Calculated properties

formula & case & functional & remark & C 1s binding energy shift with respect to the average in the interior of defect-free 4H-SiC [eV] \\
\hline
SiO2 on (1-100) 4H-SiC & C atom (bonded to 4 Si at 1.84 to 1.91 Å; 3.2 Å from the defect's centre; 1.9 Å into the 4H-SiC from the interface) at a C vacancy (charge -2; 3.7 Å into the 4H-SiC from the interface) in a stack & HSE06 ΔSCF & atoms' shifts narrowly missed their lab check; one small model of the interface & -1.00 \\